According to PBEsol, a BaTiO3-based perovskite alloy with 4 La on the Ba sublattice and 4 Al on the Ti sublattice per 8 formula units (one quasi-random cell, stress-free) (remark: not checked against measurements) has an E − 0.5 E(perovskite BaTiO3) − 0.5 E(perovskite LaAlO3) of 155.1 meV per formula unit.